Computed values

r2SCAN predicts that an O atom (neighbours Ga at 1.83 Å (which has 4 O), In at 2.14 Å (6 O), Zn at 2.15 Å (4 O), In at 2.59 Å (5 O)) in underdense amorphous InGaZnO4 of density 5.53 g/cm³ (defect-free, melt-quenched sample 7) (remark: not checked against measurements; a learned potential made the glass) has an initial-state O 1s core-level binding energy shift relative to the O average in the defect-free film of 0.23 eV.